DFT results

Compound & Space group & Method & Result \\
\hline
orthorhombic LiSbOS & Pca2₁, No. 29 & r2SCAN+rVV10 & absolute value of eQV_zz/h at the antimony nucleus 446 MHz; highest nuclear quadrupole resonance frequency of antimony 129 MHz; zz component of the O electric-field-gradient tensor in its principal axis system 8.44 ×10²¹ V/m²; O quadrupolar asymmetry parameter ηQ 0.13; absolute value of eQV_zz/h at the oxygen nucleus 5.22 MHz; highest nuclear quadrupole resonance frequency of oxygen 1.56 MHz \\
hexagonal intermetallic Rb₄KNaBi₂ & P6̄m2, No. 187 & r2SCAN+rVV10 shifted to the HSE06 gap & n⊥c (λ = 589 nm) 3.33; refractive index along the c axis at 589 nm 3.02 \\
monoclinic La₄PCl₅ & C2/m, No. 12 & r2SCAN+rVV10 & La 5d projected DOS at the Fermi level (states/eV per La atom) 0.71; La 4f projected DOS at the Fermi level (states/eV per La atom) 0.12; P 3p projected DOS at the Fermi level (states/eV per P atom) 0.036; Cl 3p projected DOS at the Fermi level (states/eV per Cl atom) 0.036 \\
K2NaLiO2 & Ibam & DFT-r2SCAN & nearest-neighbour Li–O distance 2.11 Å; nearest-neighbour Na–O distance 2.31 Å; nearest-neighbour K–O distance 2.65 Å \\
monoclinic Ba₃Y₂Cu₂PtO₁₀ & C2/m, No. 12 & DFT-r2SCAN & maximum spin moment within an atomic sphere 0.62 μ_B \\
orthorhombic rubidium potassium selenide (RbKSe₃) & Cmc2₁, No. 36 & r2SCAN+rVV10 shifted to the HSE06 gap & static refractive index n(0) 2.31; ε_inf 5.36; 589 nm refractive index 2.75; birefringence Δn at long wavelengths 0.686; optical birefringence at 589 nm 1.225; direct absorption onset at α = 1 μm⁻¹ 1.74 eV \\
monoclinic potassium calcium uranium selenide (K₂Ca₂USe₆) & C2/m, No. 12 & r2SCAN+rVV10 & zz component of the K electric-field-gradient tensor in its principal axis system -1.25 ×10²¹ V/m²; K quadrupolar asymmetry parameter ηQ 0.26; absolute value of eQV_zz/h at the potassium nucleus 1.82 MHz; highest nuclear quadrupole resonance frequency of potassium 0.920 MHz; zz component of the Ca electric-field-gradient tensor in its principal axis system 0.67 ×10²¹ V/m²; Ca quadrupolar asymmetry parameter ηQ 0.20 \\
tetragonal manganese phosphide (Mn₁₂P₅) & I4/m, No. 87 & DFT-r2SCAN & unscreened plasma frequency 2.08 eV; root mean square (RMS) electron velocity on the Fermi surface 2.28 ×10⁵ m/s; ρλ 27.5 ×10⁻¹⁶ Ω m²; minimum unscreened plasma frequency 2.05 eV; largest principal plasma frequency 2.15 eV; electrical resistivity times electron mean free path (ρ·λ) for transport along the best axis 24.9 ×10⁻¹⁶ Ω m² \\
Sc6PtP2Se3 & C2/m & DFT-r2SCAN & Sc 3d electron count per atom (filled states) 1.9; occupied Sc 3d band center relative to the Fermi level -3.04 eV; Pt 5d electron count per atom (filled states) 9.0; occupied Pt 5d band center relative to the Fermi level -3.81 eV; P 3p electron count per atom (filled states) 4.1; occupied P 3p band center relative to the Fermi level -3.40 eV \\
La2Pt6SnB & R-3m & DFT-r2SCAN & La 5d electron count per atom (filled states) 2.0; occupied La 5d band center relative to the Fermi level -3.35 eV; La 4f electron count per atom (filled states) 0.2; occupied La 4f band center relative to the Fermi level -2.79 eV; Pt 5d electron count per atom (filled states) 8.9; occupied Pt 5d band center relative to the Fermi level -3.69 eV \\
CsLuMnS3 & Cmcm & r2SCAN+rVV10 & me*[001] 1.4 m0; effective electron mass in the a direction 2.1 m0; electron mass parallel to the b-axis 21 m0 \\
SrIrCu & Imma & DFT-r2SCAN & size of the spin moment per iridium atom with spin-orbit interaction included 0.25 μ_B; net spin moment with SOC 0.27 μB per formula unit \\
rhombohedral intermetallic SrPt₃Al₉ & R32, No. 155 & DFT-r2SCAN & volume-normalized absorption cross section of a small nanosphere in water (400–700 nm) 10 μm²/μm³; volume-normalized absorption cross section of a small nanosphere in water (700–1350 nm) 6.9 μm²/μm³ \\
DyMo₆S₈ Chevrel phase & - & DFT-r2SCAN & ε′(633 nm) 22; optical dielectric constant (imaginary part, 633 nm) 13 \\
orthorhombic intermetallic BaCu₃In₂ & Cmcm, No. 63 & DFT-r2SCAN & resistivity–mean free path product along the worst axis 28.7 ×10⁻¹⁶ Ω m² \\
Sc2MnZn6 & P-3m1 & DFT-r2SCAN & absolute value of eQV_zz/h at the manganese nucleus 4.51 MHz; highest nuclear quadrupole resonance frequency of manganese 1.35 MHz; zz component of the Zn electric-field-gradient tensor in its principal axis system -1.39 ×10²¹ V/m²; Zn quadrupolar asymmetry parameter ηQ 0.87; absolute value of eQV_zz/h at the zinc nucleus 4.09 MHz; highest nuclear quadrupole resonance frequency of zinc 1.11 MHz \\